Computed values

elementary step NbBr₃* + * → NbBr₂* + Br* on NbSi₂(101̄2) with Si termination / RPBE//rev-vdW-DF2 (remark: the surface itself rearranges) / activation barrier from the adsorbed reactant: 0.31 eV
SiO₂ (amorphous, free surface OH: 1.4 nm⁻²), etch step (*O)3SiF + HCl(g) → (*O)2SiClF + *OH (HCl breaking the Si-O back bond), cleavage of the 1.65 Å bond of the Si initially coordinated by F at 1.58 Å and O at 1.63, 1.63 and 1.65 Å, cell area 1.45 nm² / r2SCAN+rVV10 (remark: one patch of a glass that a learned potential made; one site of one small amorphous model; other bonds change too; the surface is metastable, as it has a lower form) / change in the cell's outward dipole (at the transition state, from the surface before the step): -0.41 e Å / change in the cell's outward dipole (with the products adsorbed, from the surface before the step): -0.07 e Å
benzotriazole adsorbed on amorphous Si3N4 with 4.3 NH2 and 4.3 NH per nm², non-dissociative adsorption, θ = 0.86 nm⁻² / rev-vdW-DF2//r2SCAN+rVV10 (remark: not checked against measurements; one small patch, and a learned potential made the glass; the surface is metastable, as it has a lower form) / adsorption energy (negative if bound): -0.99 eV
CHF3 adsorbed on fluorinated monoclinic HfO2(-111), with 18.3 F per nm², coverage 0.76 per nm², intact / HSE06-D3//r2SCAN+rVV10 (remark: not checked against measurements; the surface is metastable, as it has a lower form) / adsorption energy (negative if bound): -0.28 eV
a-InGaZnO (In:Ga:Zn = 4:1:1), In atom (bonded to 6 O at 2.12 to 2.39 Å), pristine, quenched model 4 / LAK on r2SCAN geometries (remark: such values missed their lab check, which had only other elements; a learned potential made the glass) / quadrupole coupling C_Q of ¹¹⁵In: 220 MHz
the aqueous equilibrium [WO3(OH)]⁻ + H4SiO4 ⇌ [WO3(H3SiO4)]⁻ + H2O, ligand, in any protonation state: silicate / ωB97M-V/SMD//B3LYP-D4 with no outer waters (remark: not checked against measurements, and ωB97M-V/SMD's mean absolute error on binding constants is 8.1 log units) / log10 of the equilibrium constant at 25 °C: 0.8 / standard Gibbs energy of reaction at 25 °C: -4.4 kJ/mol
Y_Al substitutional defect at the 180° DW on (112̄0) in wz-AlN, inversion domain boundary of armchair type, q = 0, areal defect density 1/(107 Å²) / HSE06 on r2SCAN+rVV10 geometries (remark: not checked against measurements) / binding energy to the wall (positive if they attract): 0.031 eV / size of its energy difference between the two domains: 0.000 eV
hcp Ru(10-10) roughened by 0.75 monolayer of its own atoms on random lattice sites, mean of 2 samples, cut with its top layer 0.78 Å above the next, 92 Å² surface cell / PBEsol + Boltzmann transport (remark: the same calculation in r2SCAN missed its lab check) / diffuseness 1 - p of electron scattering (share of drift momentum lost, 0 if specular): 0.810 / added resistivity times thickness per surface of a thick film (averaged over current directions): 5.50 μΩ cm nm / added resistivity times thickness per surface of a thick film (current along [1-210]): 7.51 μΩ cm nm / added resistivity times thickness per surface of a thick film (current along [0001]): 3.49 μΩ cm nm